Calculated properties

PBEsol gives rhombohedral elemental bismuth(0001) (t<sub>film</sub> = 3.9 Å) an electron affinity of 4.22 eV. PBE predicts that YScInN<sub>3</sub>(010) (Imm2) (t<sub>film</sub> = 4.7 Å) has an ionization potential of 3.85 eV. PBEsol predicts that silver monochloride(10-10) (P6<sub>3</sub>mc) (t<sub>film</sub> = 3.6 Å) has an electron affinity of 3.78 eV. In the lab, AgCl (Fm-3m) shows an electron affinity of 3 eV. PBEsol gives La<sub>2</sub>SOTe (I-4m2) a volume of 25.6 Å³ per atom. PBEsol predicts that Ag<sub>Co</sub> in hcp cobalt metal (2.78% Ag doping, -1.2% biaxial strain in the (0001) plane) has a density of states within about 0.4 eV of the Fermi level of 0.982 states/eV per atom, a spin polarisation near the Fermi level of -49.71 %, a net spin moment of the cell of 55.35 μB and a largest spin moment on one atom of 1.603 μB. PBE+D3(BJ) gives bismuth antimonide(11-20) (R3m) (t<sub>film</sub> = 8.8 Å) an ionization potential of 4.27 eV. PBEsol gives gold sesquioxide(010) (Fdd2) (t<sub>film</sub> = 9.6 Å) a mean distance to the nearest neighbour of 1.973 Å, a distance between the film's outermost nuclei of 8.396 Å and a shortest distance between two atoms of 1.946 Å. PBE gives K<sub>2</sub>BiSbO<sub>6</sub> (R3) a transverse speed of sound in a polycrystal of 2.327 km/s and an elastic Debye temperature of 300.7 K. rev-vdW-DF2 predicts that V<sub>Ti</sub><sup>×</sup> in titanium trisulphide (P2<sub>1</sub>/m) (supercell of 32 atoms, under titanium-rich conditions) (remark: doubtful: it includes the strain energy of another functional's geometry) has a defect formation energy of 6.76 eV. PBE gives Zn<sub>i</sub><sup>×</sup> in Zn<sub>3</sub>AlGaO<sub>6</sub> (R3m) (cell size N<sub>atoms</sub> = 33) a largest shift of a host atom of 1.284 Å. r2SCAN gives mercury selenogallate (C2) a lattice constant a of 8.222 Å, a lattice constant b of 10.84 Å, a lattice constant c of 5.814 Å, a density of 5.944 g/cm³, a mean distance to the nearest neighbour of 2.460 Å and a mean distance from Ga to its 4 nearest neighbours of 2.425 Å. When HgGa2Se4 (defect chalcopyrite, I-4) is measured, the density is 6.18 g/cm³. PBE predicts that the (11-20) surface of Si2CGe (P3m1) (10.4 Å film) has a density of states within about 0.2 eV of the Fermi level of 0.180 states/eV per atom.